Calculated properties

| crystal | space group | functional | ρ(300 K) [micro-ohm cm] |
|---|---|---|---|
| AlV6Ge | Amm2 | DFT (r2SCAN) | 83.2 |